According to r2SCAN+U, a (10-1)-oriented surface of monoclinic BiMnO(PO4) [P21/c, No. 14] (outermost layer O, subsurface O, O and BiMn) has a perpendicular relaxation of the outermost oxygen atoms away from the slab's central plane of -0.36 Å. According to r2SCAN meta-GGA, a (10-11)-oriented surface of rhombohedral PtAgB [R-3m, No. 166] (outermost layer Ag, subsurface B) has a perpendicular relaxation of the outermost silver atoms away from the slab's central plane of -0.18 Å. At the r2SCAN+rVV10 level, a (100)-oriented surface of tetragonal LaAgSb2 [P4/nmm, No. 129] (outermost layer LaAgSb2, subsurface LaAgSb2) shows a perpendicular relaxation of the outermost lanthanum atoms away from the slab's central plane of -0.21 Å and a perpendicular relaxation of the outermost silver atoms away from the slab's central plane of -0.39 Å. At the r2SCAN meta-GGA level, a (210)-oriented surface of tetragonal La2IrO5 [I4/m, No. 87] (outermost layer LaO, subsurface IrO3) shows a perpendicular relaxation of the outermost oxygen atoms away from the slab's central plane of -0.09 Å. At the r2SCAN+rVV10 level, a (0001)-oriented surface of trigonal TiP2O6F2 [P-3m1, No. 164] (outermost layer F, subsurface P) shows a perpendicular relaxation of the outermost fluorine atoms away from the slab's central plane of 0.01 Å. According to r2SCAN+rVV10, a (010)-oriented surface of orthorhombic CdBeTe2 [Pmc21, No. 26] (outermost layer Te, subsurface Be) has a perpendicular relaxation of the outermost tellurium atoms away from the slab's central plane of 0.15 Å. According to r2SCAN meta-GGA, a (102)-oriented surface of tetragonal YScIr2 [P4/mmm, No. 123] (outermost layer Ir, subsurface YSc) has a perpendicular relaxation of the outermost iridium atoms away from the slab's central plane of -0.20 Å. At the r2SCAN meta-GGA level, a (101)-oriented surface of tetragonal CuMn2O4 [I41/amd, No. 141] (outermost layer half a layer of Mn, subsurface Cu) shows a perpendicular relaxation of the outermost manganese atoms away from the slab's central plane of -0.01 Å. According to r2SCAN+rVV10, a (10-1)-oriented surface of triclinic C24H28B2CaN16O2 [P-1, No. 2] (outermost layer H, subsurface H and HN) has a perpendicular relaxation of the outermost hydrogen atoms away from the slab's central plane of 0.07 Å. At the r2SCAN meta-GGA level, a (0001)-oriented surface of hexagonal BaZnSi [P63/mmc, No. 194] (outermost layer half a layer of Ba, subsurface ZnSi) shows a perpendicular relaxation of the outermost barium atoms away from the slab's central plane of -0.41 Å. At the r2SCAN+rVV10 level, a (110)-oriented surface of orthorhombic ordered Hg0.75Cd0.25Se [Pmn21, No. 31] (outermost layer HgSe, subsurface HgSe, HgSe and CdSe) shows a perpendicular relaxation of the outermost selenium atoms away from the slab's central plane of 0.11 Å and a perpendicular relaxation of the outermost mercury atoms away from the slab's central plane of -0.55 Å. According to r2SCAN meta-GGA, a (0001)-oriented surface of α-hexacelsian (BaAl2Si2O8) (outermost layer half a layer of Ba, subsurface 3 O) has a perpendicular relaxation of the outermost barium atoms away from the slab's central plane of -0.72 Å. According to r2SCAN meta-GGA, a (20-1)-oriented surface of monoclinic Ba2Pd(AsO4)2 [C2/m, No. 12] (outermost layer Ba, subsurface O) has a perpendicular relaxation of the outermost barium atoms away from the slab's central plane of -0.35 Å. At the r2SCAN meta-GGA level, the (100) surface of Al2SeO6 [Pnnm] (ending in 2 O over O) shows a perpendicular relaxation of the outermost oxygen atoms away from the slab's central plane of -0.09 Å. At the r2SCAN meta-GGA level, a (001)-oriented surface of orthorhombic Cs2WO4 [Pnma, No. 62] (outermost layer Cs, subsurface 2 O) shows a perpendicular relaxation of the outermost cesium atoms away from the slab's central plane of -0.11 Å. According to r2SCAN+rVV10, the (10-110) surface of TlErS2 [R-3m] (ending in S over TlEr) has a perpendicular relaxation of the outermost sulfur atoms away from the slab's central plane of -0.09 Å.